DFT results

Within PBEsol+SOC, HfFe4Pd [F-43m] ([110]–[001] shear strain: +6.75%) is found to have a net spin moment of 1.4 Bohr magnetons per atom.
Within r2SCAN, TiPd3Zn2 [P4/mmm] is found to have a net spin moment of 0.1 Bohr magnetons per atom.
Cs2KMoBrF5 [I4mm] ((001) in-plane biaxial strain of +1.5%) was studied in LDA, where its net spin moment equals 0.3 Bohr magnetons per atom.
Within SCAN, Ta2Ti2CN3 [P3m1] (using the Ta2W2CN3 cell parameters) is found to have a net spin moment of 0.2 Bohr magnetons per atom.
Within PBEsol, EuIr2Ge2 [I4/mmm] is found to have a net spin moment of 1.4 Bohr magnetons per atom.
Within PBEsol, MgCr2O5 [Cmcm] is found to have a net spin moment of 0.5 Bohr magnetons per atom.
Experiment gives MnCoGe (P63/mmc) a saturation moment per atom of 0.92 μB (Ni2In type, approximate). Ni2In-type MnCoGe was studied in PBEsol, where its net spin moment equals 0.9 Bohr magnetons per atom.
LaBiRuAlO6 [R3] was studied in TPSS, where its net spin moment equals 0.1 Bohr magnetons per atom.
Within PBEsol, cobalt monosilicide [Immm] (using the RuSi cell parameters) is found to have a net spin moment of 0.1 Bohr magnetons per atom.
Within LDA, TiFeNiAl [F-43m] ((001) in-plane biaxial strain of +1.5%) is found to have a net spin moment of 0.0 Bohr magnetons per atom.
Within vdW-DF-cx+SOC, VWS2Te2 [P3m1] is found to have a net spin moment of 0.1 Bohr magnetons per atom.
Within SCAN, Ni7Cu [Fm-3m] is found to have a net spin moment of 0.6 Bohr magnetons per atom.